Computed values

Task: estimate the r²SCAN+rVV10 result for CuC4N2H4Cl2 (C2/m) (at 300 K).
Answer: median mean free path (MFP) of heat-conducting phonons 9.2 nm